compound; functional; spin magnetic moment μ_S on the zirconium atom [μB]; spin magnetic moment μ_S on the cobalt atom [μB]
B2 zirconium cobalt; DFT-LDA; 0.00; 0.00